(110)-oriented antifluorite K2O surface, film thickness 9.0 Å by r²SCAN => mean nearest-neighbour distance 2.647 Å, film thickness t from the outermost nuclear positions 6.825 Å, shortest interatomic contact 2.591 Å
MoSSe in #164, two-dimensional crystal, N = 4 layers by PBE+D3(BJ) => mean nearest-neighbour distance 2.445 Å, separation of the outermost nuclei along the surface normal 21.88 Å, mean interlayer d-spacing 6.191 Å
1T-PtSe2 in #164, two-dimensional crystal, N = 4 layers by PBE+D3(BJ) => mean nearest-neighbour distance 2.522 Å, separation of the outermost nuclei along the surface normal 17.22 Å, mean interlayer d-spacing 4.873 Å
(11-20)-oriented SnNaN surface in #186, film thickness 5.0 Å by GGA-PBEsol => mean nearest-neighbour distance 2.139 Å, film thickness t from the outermost nuclear positions 4.979 Å, shortest interatomic contact 2.006 Å